Calculations on an isolated pair of neutral F and Cl atoms (lowest electronic state found, the interaction energy over the bare nuclei's repulsion) with scalar-relativistic r2SCAN (remark: not checked against measurements) yield a screening function χ at an internuclear separation of 0.35 Å of 0.160, a screening function χ at an internuclear separation of 0.4 Å of 0.132, a screening function χ at an internuclear separation of 0.45 Å of 0.112, a screening function χ at an internuclear separation of 0.5 Å of 0.0957, a screening function χ at an internuclear separation of 0.6 Å of 0.0663 and a screening function χ at an internuclear separation of 0.7 Å of 0.0427.